DFT results

[PBE+D3] BiCuSe2 (space group Pmmn), (010) in-plane biaxial strain of +2.4%, no out-of-plane cell relaxation: calculated electronic band gap = 0.00 eV